Compound & Case & Theory & Remark & Result \\
\hline
Si(100)-2×1 fully covered by H–Si–Si–NH$_{2}$ dimers with the same orientation along the row & reaction MoCl5 → MoCl5* (in which the surface's Si-Si bond parts), supercell area of 1.18 nm² & rev-vdW-DF2//r2SCAN+rVV10 & r2SCAN+rVV10 missed its lab check on barriers; includes a rearrangement of the surface; the adsorbed molecule has a nearly broken bond & activation barrier relative to the adsorbed state 1.52 eV \\
amorphous HfO2 with 6.7 OH per nm² & reaction [C4H9S]* + Hf(NO3)4 → NO3* + [C4H9S]Hf(NO3)3 at a full inhibitor layer of butanethiol (bound by BuSH + OH* → C4H9S* + H2O; 3.3 per nm²), less one molecule per cell,, 1.19 nm² cell & r2SCAN+rVV10 & not checked against measurements; one patch of a glass that a learned potential made & reaction energy including product desorption, relative to the separated reactants 0.86 eV \\
non-crystalline SiO$_{2}$ with an areal fluorine density of 4.1 atoms nm⁻² & reaction Mo(PhEt)2 → Mo(PhEt)* + PhEt (Mo(PhEt)2 = bis(ethylbenzene)molybdenum), supercell area of 1.45 nm² & rev-vdW-DF2//r2SCAN+rVV10 & r2SCAN+rVV10 missed its lab check on barriers; a lower path may exist; one patch of a glass that a learned potential made; the products lie above the transition state; the slab has a lower form & activation barrier relative to the adsorbed state 2.06 eV \\
non-crystalline Al$_{2}$O$_{3}$ with an areal fluorine density of 7.2 atoms nm⁻² & reaction F* + Hf(MeCp)2Me(OMe) → OMe* + Hf(MeCp)2MeF (Hf(MeCp)2Me(OMe) = methoxo(methyl)bis(methylcyclopentadienyl)hafnium), supercell area of 2.22 nm² & r2SCAN+rVV10 & one patch of a glass that a learned potential made; the slab has a lower form & Bader charge on the reacting Al atom in the transition state 2.60 e; Bader charge on the reacting F atom in the transition state -0.83 e; Bader charge on the reacting Hf atom in the transition state 2.26 e; Bader charge on the reacting O atom in the transition state -1.40 e \\
Cu(111) (clean surface) & reaction Ru(PhEt)(Et-chd) → Ru(Et-chd)* + PhEt* (Ru(PhEt)(Et-chd) = (1-ethyl-1,4-cyclohexadiene)(ethylbenzene)ruthenium) at a full inhibitor layer of 3-hexyne (bound by hexyne → C6H9* + ½ H2; 2.7 per nm²), less one molecule per cell,, supercell area of 1.48 nm² & r2SCAN+rVV10 & not checked against measurements; from a constrained structure, not a true saddle; the inhibitors move aside, over an unknown barrier & transition-state energy referenced to the reactants at infinite separation -0.12 eV; activation barrier relative to the adsorbed state 0.98 eV; ΔE‡ shift of the TS level by the inhibitor (inhibited − uninhibited, best site on each) 0.33 eV \\
W(110) (clean surface) & MoCl5 adsorbed on a full inhibitor layer of acetone (bound by acetone → C3H5O* + ½ H2; 4.7 per nm²), less one molecule per cell,, supercell area of 1.48 nm² & transition-state theory on optB88-vdW//r2SCAN+rVV10 & not checked against measurements; the inhibitors move aside, over an unknown barrier; with estimated vibrations & Arrhenius E$_{des}$ for intact molecular desorption at 400 °C 2.67 eV; log10 of the rate coefficient for molecular desorption in s⁻¹ at 250 °C -7.1; log10 of the rate coefficient for molecular desorption in s⁻¹ at 400 °C -1.3; log10 of the rate coefficient for molecular desorption in s⁻¹ at 550 °C 2.3 \\
non-crystalline Si$_{3}$N$_{4}$ with 4.3 surface NH$_{2}$ and 4.3 surface NH per square nanometer & reaction [C8H17O3P]H* + MoO2Cl2 → [C8H17O3P]MoO2Cl* + HCl at a full inhibitor layer of octylphosphonic acid (bound by OctPO3H2 + NH2* → PC8H18O3* + NH3; 4.3 per nm²), less one molecule per cell,, 1.16 nm² supercell, gas pressure 10 Pa & transition-state theory on optB88-vdW//r2SCAN+rVV10 & not checked against measurements; an unconfirmed saddle; its edge-sharing tetrahedra may be unusually reactive; one patch of a glass that a learned potential made; the reference layer relaxed to a lower form; the slab has a lower form; with estimated vibrations & Arrhenius activation energy of the reaction from the adsorbed state at 400 °C 0.52 eV; log10 of the first-order rate constant for reaction of the adsorbed species, in s⁻¹, at 400 °C 7.8; log10 γ (γ = reaction probability per collision) at 400 °C -4.8 \\
wurtzite CoO(0001) with 5.7 bridging OH per nm² (a model of cobalt's native oxide) & reaction O-H* + RuCpEt(CO)2 → O-RuEt(CO)2* + CpH (RuCpEt(CO)2 = dicarbonyl(cyclopentadienyl)(ethyl)ruthenium), 1.40 nm² cell, gas at 10 Pa & transition-state theory on r2SCAN+rVV10 & this method missed its lab check on sticking probabilities & Arrhenius activation energy of the reaction from the adsorbed state at 250 °C 1.21 eV; log10(A / s⁻¹) for the reaction from the adsorbed state at 250 °C 11.9; log10 of the first-order rate constant for reaction of the adsorbed species, in s⁻¹, at 250 °C 0.2; log10 of the reverse rate constant in s⁻¹ at 250 °C 7.0; log10 γ (γ = reaction probability per collision) at 250 °C -10.1 \\
hydroxylated m-ZrO$_{2}$($\bar{1}$11) with 4.5 × 10¹⁴ bridging OH/cm² & reaction O-H* + Ru(EtCp)(dmpd) → O-Ru(EtCp)* + Hdmpd (Ru(EtCp)(dmpd) = (2,4-dimethylpentadienyl)(ethylcyclopentadienyl)ruthenium), supercell area of 1.33 nm² & HSE06-D3(BJ)//r2SCAN+rVV10 & r2SCAN+rVV10 missed its lab check on barriers & activation barrier relative to the adsorbed state 1.45 eV; transition-state energy referenced to the reactants at infinite separation 0.20 eV \\
Ru(0001) (clean surface) & reaction HfCl4 → HfCl3* + Cl* at a full inhibitor layer of butylsilane (bound by SiH3(nBu) → SiC4H10* + H2; 6.3 per nm²), supercell area of 1.57 nm² & optB88-vdW//r2SCAN+rVV10 & not checked against measurements; from a constrained structure, not a true saddle; the inhibitors move aside, over an unknown barrier; the reference layer relaxed to a lower form & transition-state energy referenced to the reactants at infinite separation 4.64 eV; activation barrier relative to the adsorbed state 5.11 eV; ΔE‡ shift of the TS level by the inhibitor (inhibited − uninhibited, best site on each) 6.89 eV \\
dimerized (100) face of Si$_{0.5}$Ge$_{0.5}$ (2×1 reconstruction, every dimer atom singly H-terminated) & reaction Ge-H* + Si3H8 → Ge-SiH2(SiH3)* + SiH4, 1.22 nm² supercell, gas pressure 10 Pa & transition-state theory on rev-vdW-DF2//r2SCAN+rVV10 & this method missed its lab check on sticking probabilities; one random arrangement of the alloy; with estimated vibrations & log10 of the first-order rate constant for reaction of the adsorbed species, in s⁻¹, at 250 °C -4.9 \\
Mo(110) (clean surface) & MoO2Cl2 adsorbed on a full inhibitor layer of (dimethylamino)dimethyl(3,3,3-trifluoropropyl)silane (bound by SiMe2(C2H4CF3)(NMe2) → SiC7H15NF3* + ½ H2; 2.0 per nm²), 1.54 nm² supercell, gas pressure 10 Pa & transition-state theory on optB88-vdW//r2SCAN+rVV10 & not checked against measurements; the adsorbed precursor is ionized, so this holds only at about one per cell; with estimated vibrations & log10 θ$_{mol}$,eq (fractional, non-reactive) at 400 °C -6.4 \\
clean TiN(100) surface & reaction [C4H9S]* + Mo(CO)6 → [C4H9S]Mo(CO)5* + CO at a full inhibitor layer of butanethiol (bound by BuSH → C4H9S* + ½ H2; 5.6 per nm²), less one molecule per cell,, 1.78 nm² supercell, gas pressure 10 Pa & transition-state theory on optB88-vdW//r2SCAN+rVV10 & not checked against measurements; an unconfirmed saddle; the reference layer relaxed to a lower form; with estimated vibrations & Arrhenius activation energy of the reaction from the adsorbed state at 250 °C 2.63 eV; log10 of the first-order rate constant for reaction of the adsorbed species, in s⁻¹, at 250 °C -14.7; log10 of the reverse rate constant in s⁻¹ at 250 °C 4.1; log10 γ (γ = reaction probability per collision) at 250 °C -26.8 \\
disordered RuO$_{2}$ adlayer on Ru(0001) with surface OH coverage of 3.8 per nm² (model of native RuOx on Ru) & tetrakis(dimethylamido)hafnium adsorbed on a full inhibitor layer of acetylacetone (enol) (bound by Hacac + OH* → C5H7O2* + H2O; 2.5 per nm²), less one molecule per cell,, supercell area of 1.57 nm² & transition-state theory on optB88-vdW//r2SCAN+rVV10 & not checked against measurements; its electronic state is in doubt; one patch of a glass that a learned potential made; with estimated vibrations & Arrhenius E$_{des}$ for intact molecular desorption at 250 °C 1.66 eV; log10 of the rate coefficient for molecular desorption in s⁻¹ at 150 °C -0.7; log10 of the rate coefficient for molecular desorption in s⁻¹ at 250 °C 3.1; log10 of the rate coefficient for molecular desorption in s⁻¹ at 350 °C 5.6 \\
bare Pnma-NiSi(010) (b < a, c) & reaction Hf(NMe2)4 → Hf(NMe2)3* + NMe2* (Hf(NMe2)4 = tetrakis(dimethylamido)hafnium) at a full inhibitor layer of butanethiol (bound by BuSH → C4H9S* + H*; 4.4 per nm²), supercell area of 1.13 nm² & r2SCAN+rVV10 & not checked against measurements; from a constrained structure, not a true saddle; the slab has a lower form & transition-state energy referenced to the reactants at infinite separation 4.04 eV; ΔE‡ shift of the TS level by the inhibitor (inhibited − uninhibited, best site on each) 6.68 eV \\